Calculated properties

formula; space group; system; functional; remark; result
α-Ga2O3; R-3c; Hf on Ga's site, charge +1, no free-carrier scattering, 1e20 defects/cm³, averaged over directions; r²SCAN + T-matrix and Boltzmann transport; "this method missed its lab check on dopants that give free carriers; the defect's scattering is probably a little low"; "decrease in the lattice contribution to the thermal conductivity at room temperature 16 %; excess thermal resistivity at room temperature 11 m K/kW"
HNEt2 adsorbed on Ru(0001), with a quarter layer of O in hcp hollows (2×2); -; molecular adsorption, coverage 0.99 nm⁻²; r²SCAN+rVV10; -; "shortest adsorbate–surface N–Ru distance 2.31 Å; N-H(ads)···O hydrogen bond length (shortest, H···O) 2.04 Å; largest adsorption-induced change in C-N bond length 0.034 Å; largest adsorption-induced change in C-H bond length -0.017 Å"
CH₂CH* + O* → C₂H₂* + OH* step on the (111) surface of Ni; -; -; rev-vdW-DF2; -; "carbon-hydrogen distance in the activated complex (bond being broken) 1.41 Å; H–O distance in the transition state, forming bond 1.31 Å; magnitude of the TS imaginary frequency with the slab atoms held fixed 1541 cm⁻¹; net atomic Bader charges summed over the adsorbate in the transition state -1.17 e; zero-point energy correction to the forward activation energy -0.15 eV"
hydroxylated α-Al2O3(0001), with 15.3 bridging OH per nm²; -; band of the symmetric Si-C stretch of CH3 bonded to Si (one mode per cell) at the reacting site after the step O-H* + SiMe3(NMe2) → O-SiMe3* + HNMe2, 1.4 nm² cell; PBEsol; "not checked against measurements; the product may have lower forms; rough, from few k-points"; integrated IR absorption intensity per cell, summed over both in-plane polarisations 27 km/mol
the Si adatom on Si-terminated CrB-type ZrSi(010); -; ideal cut, lowest-energy termination; RPBE + transition-state theory with r²SCAN vibrations; the same calculation in r2SCAN missed its lab check on pure metals' adatoms; "log10[D_d (cm²/s)] across [001] at T = 300 °C -9.9; lg(δD) for surface mass transport, δD in cm³/s, T = 100 °C, across [001], stoichiometric crystal -28.0; lg(δD) for surface mass transport, δD in cm³/s, T = 300 °C, across [001], stoichiometric crystal -21.6; lg(δD) for surface mass transport, δD in cm³/s, T = 400 °C, across [001], stoichiometric crystal -19.8"
Pt₂Si; I4/mmm; off-center C on the Si site; PBEsol + defect scattering theory; "not checked against measurements; may not be converged with the cell's size; spin-orbit coupling would change it"; orientationally averaged specific residual resistivity (dilute limit) 6.08 μΩ cm per at.%
formation of Nb(O)(OH)₃ and Nb(O)(OH)₂(OOH) from H₂O₂ and Nb(O)(OH)₂(ONb(O)(OH)₂) in an aqueous medium; -; 1 mol dm⁻³ in pure water, undissociated forms, no explicit solvent; DLPNO-CCSD(T)/CBS//B3LYP-D4 plus ωB97M-V/SMD solvation; checked against only a few measurements; Gibbs free energy change for the reaction at 25 °C 25.0 kJ/mol
O-terminated TiN(111) with 1 ML O on the sites of the next N layer and H on 1/3 of the O atoms; -; MoO2Cl2 adsorbed, 0.93 nm² supercell; rev-vdW-DF2//r²SCAN+rVV10; "not checked against measurements; crowded by its periodic images; the adsorbed molecule is an ion"; adsorption energy of the intact molecule, negative when bound -0.96 eV
aqueous cleavage of the Si-B bond of SiH2(OH)-BH3⁻ (a cluster model of boron-doped silicon) by water; -; direct mechanism in pure water, no adduct, 3 extra explicit H2O; ωB97M-V/SMD//B3LYP-D4; this method missed its lab check; "electronic part (gas phase) of the Gibbs activation barrier at 25 °C 48.3 kJ/mol; implicit solvation contribution to the free energy barrier at 25 °C 56.4 kJ/mol; zero-point component ΔE_ZPE of the Gibbs activation energy at 25 °C 0.8 kJ/mol; thermal enthalpy contribution to ΔG‡ at 25 °C -2.7 kJ/mol; entropic component of the activation free energy (−TΔS, 25 °C) 43.7 kJ/mol"
Ni single atom on free-standing 1L 1H-MoS₂ with three S column vacancies about one ring; -; adatom binding site, substrate supercell of 75 atoms; HSE06+rVV10 on r²SCAN+rVV10 geometries; -; "HOMO energy relative to the vacuum level on the atom's side -5.97 eV; lowest unoccupied eigenvalue aligned to the electrostatic vacuum potential on the atom's side -5.10 eV"
SiBr₂CH₃ surface species on a NbSi₂(101̄2) slab with silicon termination; -; -; r²SCAN+rVV10//rev-vdW-DF2; "the same calculation in rev-vdW-DF2 missed its lab check; some starts fell apart, so it may be short-lived"; formation energy ΔE_f with respect to gaseous CH₄, SiH₄, HBr and H₂ -2.39 eV
a-HfO₂ with a surface OH coverage of 6.7 per nm²; -; "reaction [C2H3O2]* + HfCp(NMe2)3 → NMe2* + [C2H3O2]Hf(C5H5)(NMe2)2* (HfCp(NMe2)3 = (cyclopentadienyl)tris(dimethylamido)hafnium) at a full inhibitor layer of acetic acid (bound by AcOH + OH* → C2H3O2* + H2O; 6.7 per nm²), less one molecule per cell,, 1.19 nm² supercell"; ωB97M-V//r²SCAN+rVV10; "not checked against measurements; one patch of a glass that a learned potential made"; "apparent barrier (transition state vs. separated reactants) 1.41 eV; E_TS − E_IS, with the adsorbed state as initial state (IS) 2.31 eV; reaction energy with the products still adsorbed, referenced to the separated reactants 0.79 eV"
InGaZnO4; P2/m; vacancy of O, with its cations ordered, on the O site with 3 In + 1 Zn neighbours at a mean 2.12 Å, net spin 0 μB at charge +2 and 1 μB at charge +1, in a metastable form at charge +2; DD-r²SCAN; "one charge is never the lowest (negative U); from an extrapolated curve; such barriers missed their lab check, and real ones can be far lower"; "classical barrier to electron trapping by the defect in charge state +2, from configuration-coordinate curves 0.00 eV; Marcus activation energy for electron capture by the defect in charge state +2 0.00 eV; Marcus barrier for valence-band hole capture by the +1 charge state 1.24 eV"
the gas-phase abstraction Ir(MeCp)(chd) + CH3 → Ir(cyclo[CH2CHCHCHCHCH])(MeCp) + CH4; -; chd: 1,3-cyclohexadiene; ωB97M-V//ωB97X-D3(BJ); this method missed its lab check on activation energies; H(TS) − H(separated reactants) at 298 K on the doublet (S = 1/2) surface 34.9 kJ/mol
Ga dangling bond back-bonded to three As atoms near the Al₂O₃/In₀.₅Ga₀.₅As(110) interface; -; 0.8 Å into In₀.₅Ga₀.₅As from interface 2, the lower-side (110) In₀.₅Ga₀.₅As–Al₂O₃ interface; HSE06; "one site in one model; one charge is only metastable; this method failed its lab check on Si and SiC"; "ε(+1/0) − E_VBM, In₀.₅Ga₀.₅As 1.23 eV; (+1/0) charge transition level below the CBM of In₀.₅Ga₀.₅As -0.71 eV; +1/0 trap level above the valence band edge of amorphous Al₂O₃ 4.51 eV; separation between the amorphous Al₂O₃ conduction-band edge and the +1/0 trap level, E_C − E_t 0.93 eV; ε(0/-1) − E_VBM, In₀.₅Ga₀.₅As 1.24 eV; (0/-1) charge transition level below the CBM of In₀.₅Ga₀.₅As -0.72 eV"
ZrO2; Pca21; F on O's site, on the 4a site with 3 Zr + 1 O neighbours at a mean 2.23 Å; r²SCAN; -; "number of singly occupied orbitals in the +1 charge state 0.0; number of singly occupied orbitals in the 0 charge state 1"
Ge(100)-(2×1), with one OH and one H on each dimer, and every OH on the same side of the row; -; "band of the antisymmetric N-C stretch of CH3 bonded to N (mixed with the skeletal bend at Hf bonded to three N and O; 3 modes per cell) at the reacting site after the step O-H* + Hf(NMe2)4 → O-Hf(NMe2)3* + HNMe2, 1.3 nm² cell"; r²SCAN+rVV10; the product may have lower forms; intensity-weighted band centre (harmonic) 1174 cm⁻¹
Hf₀.₅Zr₀.₅O₂ (Pca2₁) doped with Ge at 6.25% of the cation sublattice; -; epitaxial constraint: polar phase (111), biaxial strain +1%, orientation of lowest energy for this phase, 1 SQS, Hf₁₅Zr₁₅Ge₂O₆₄; LDA; not checked against measurements; "smallest pseudocubic lattice constant 4.987 Å; intermediate pseudocubic lattice constant 5.011 Å; max(a_pc, b_pc, c_pc) 5.244 Å"
the gas-phase ion-pair formation e⁻ + TiCp(OH)3 → Ti(OH)3⁺ + Cp⁻ + e⁻; -; -; ωB97M-V//ωB97X-D3(BJ); not checked against measurements; E_th (thermochemical, 0 K) 8.46 eV
gaseous TaCl2I; -; name: dichloroiodotantalum; ωB97M-V//ωB97X-D3(BJ); "the singlet is spin-contaminated, so the true gap may differ much; a ground state's spin is unsure"; singlet–triplet electronic energy gap (E_S − E_T) 0.05 eV
a-Ta₂O₅ with a surface OH coverage of 4.7 per nm²; -; "reaction O-H* + HfCl4 → O-HfCl3* + HCl at a full inhibitor layer of acetylacetone (enol) (bound by Hacac + OH* → C5H7O2* + H2O; 3.1 per nm²), less one molecule per cell,, 1.27 nm² slab cell, gas phase at 10 Pa"; transition-state theory on r²SCAN+rVV10; "not checked against measurements; from a constrained structure, not a true saddle; one patch of a glass that a learned potential made; the slab has a lower form; with estimated vibrations"; "Arrhenius activation energy of the surface reaction starting from the adsorbed state at 250 °C 0.85 eV; log10 of the pre-exponential factor for the reaction from the adsorbed state in s⁻¹ at 250 °C 13.1; log10 of the forward rate constant from the adsorbed state (s⁻¹) at 250 °C 4.9; log10 of the back-reaction rate constant in s⁻¹ at 250 °C 11.9; log10 of the reaction probability at 250 °C 0.0"
clean molybdenum (110) surface; -; "reaction [C6H17N2Si]* + Mo(NMe2)4 → NMe2* + [C6H17N2Si]Mo(NMe2)3* (Mo(NMe2)4 = tetrakis(dimethylamido)molybdenum) at a full inhibitor layer of bis(dimethylamino)dimethylsilane (bound by SiMe2(NMe2)2 → SiC6H17N2* + ½ H2; 2.0 per nm²), 1.54 nm² slab cell, gas phase at 10 Pa"; transition-state theory on r²SCAN+rVV10; "not checked against measurements; a structure isn't fully relaxed; from a constrained structure, not a true saddle; the final products' energy is unknown; with estimated vibrations"; "log10(net TOF / s⁻¹) at 150 °C, without competing reactions -42.0; log10(net TOF / s⁻¹) at 250 °C, without competing reactions -35.0; log10(net TOF / s⁻¹) at 350 °C, without competing reactions -30.2"
Ag single atom on defective free-standing 1H-WS₂ monolayer with a four-atom vacancy (1 W + 3 neighbouring S) cut from the upper side; -; at the top of the penetration barrier; r²SCAN+rVV10; -; deformation energy of the sheet 1.02 eV
the Σ51 (551)[1-10] symmetric tilt grain boundary in fcc Rh; -; -; r²SCAN; this method missed its lab check; "GB energy 1.31 J/m2; excess volume per unit area 0.24 Å"
m-ZrO₂ (space group P21/c) with substitutional Gd at 3.12% and Ga at 3.12% of cation sites plus charge-compensating vacancies at 1.56% of O sites; -; unstressed, disorder represented by a single Zr₃₀GdGaO₆₃ quasirandom cell; r²SCAN+rVV10; not checked against measurements; ε_∞ (mean) 4.82
gaseous Ir(allyl)⁺; -; doublet, cation of: (allyl)iridium; ωB97X-D3(BJ); -; "shortest central atom–ligand distance d(Ir–C) 2.069 Å; longest Ir–C distance from the central atom to a ligand 2.077 Å"
the gas-phase dissociative electron attachment e⁻ + OsS2 → OsS + S⁻; -; -; B2GP-PLYP-D3(BJ)//ωB97X-D3(BJ); not checked against measurements; E_th (thermochemical, 0 K) 3.17 eV
Si(100)-(2×1), with one Cl on each dimer atom; -; etch step (*Si)2(*SiCl)Si• + FNO(g) → (*Si)2(*SiCl)SiF + NO(g) (the dangling bond taking F from FNO), 1.18 nm² cell; HSE06-D3(BJ)//r²SCAN+rVV10 with a CCSD(T) cluster correction; "this method missed its lab check on barriers; its electronic state is in doubt; no saddle was found; semilocal DFT tends to lower or remove radicals' barriers"; effective activation energy E_a,eff (largest rise from any state to any subsequent state, desorption included) 0.07 eV
the reaction AlHF2* → AlF2* + H* on W(110); -; -; harmonic transition-state theory on rev-vdW-DF2; this method missed its lab check on barriers; "log10 of the forward rate constant in s⁻¹ at 200 °C 13.0; log10 of the forward rate constant in s⁻¹ at 300 °C 13.1; log10 of the forward rate constant in s⁻¹ at 400 °C 13.1; log10 of the site-normalized backward rate constant in s⁻¹ at unit coverages, 300 °C 12.2; log10 of the reaction probability per gas-surface collision at 300 °C 0.0"
gas-phase abstraction from ScBr₃ by SiH₃ to form ScBr₂ and SiH₃Br; -; -; transition-state theory with Eckart tunneling on PBE0-D3(BJ)//ωB97X-D3(BJ); "not checked against measurements; in ωB97M-V at 300 °C it's limited by the products' separation, so only an upper bound; overstated, as the saddle lies below the reactants"; "log10 k_HPL at 100 °C (k in cm³/molecule/s) -16.2; log10 k_HPL at 200 °C (k in cm³/molecule/s) -14.7; log10 k_HPL at 300 °C (k in cm³/molecule/s) -13.8; log10 k_HPL at 400 °C (k in cm³/molecule/s) -13.1"
polar orthorhombic (Pca21) ZrO2 with Sc on 6.25% of the cation sites and F on 3.12% of the anion sites; -; stress-free, one quasi-random Zr30Sc2O62F2 cell; r²SCAN+rVV10; not checked against measurements; "Hill average of the bulk modulus, K_H 208 GPa; G_VRH 107 GPa"
K₃Hg₁₁; Immm; relaxed using the r2SCAN functional, a the shortest axis and c the longest; r²SCAN; -; "ρλ along the a axis at constant λ 26.0 ×10⁻¹⁶ Ω m²; product of bulk resistivity and electron mean free path for current along b, with constant mean free path 32.9 ×10⁻¹⁶ Ω m²; ρ₀λ product along c (constant mean free path approximation) 30.1 ×10⁻¹⁶ Ω m²; constant-mean-free-path ρλ (harmonic mean over the three principal axes) 29.4 ×10⁻¹⁶ Ω m²"